DFT results

| formula | symmetry | case | functional | result |
|---|---|---|---|---|
| CsCl-type RbI | Pm-3m | +1% biaxial strain in the (001) plane | r²SCAN | strain-induced change in total energy 0.652 meV atom⁻¹; ⟨σ_∥⟩ (tension positive) 0.323 GPa |
| HfS2Se2Ti | - | 2D sheet, +1% uniaxial strain along the shortest lattice vector | PET-OMAD-S (machine-learned potential) | strain-induced change in total energy 0.742 meV atom⁻¹; uniaxial stress (tension positive) 0.647 N/m |
| CuPt-ordered In0.5Ga0.5As | - | (0001) in-plane biaxial strain of +3% | PBE+D3(BJ) | strain-induced change in total energy 17.08 meV atom⁻¹; ⟨σ_∥⟩ (tension positive) 3.388 GPa |
| Ag2GeLi4Zn | R3m, No. 160 | -0.75% uniaxial strain parallel to [0001] | SevenNet-0 (machine-learned potential) | strain-induced change in total energy 0.183 meV atom⁻¹; uniaxial tensile stress (negative in compression) -0.505 GPa |